Computed values

formula, space group, functional, remark, result
RbSc2TlSe4, P-6m2, rSCAN, -, computed energy band gap 1.43 eV
Ag2 P4 Pb3 Zn2, P3̄m1, BLYP, doubtful: it includes the strain energy of another functional's geometry, formation energy per atom 0.06 eV/atom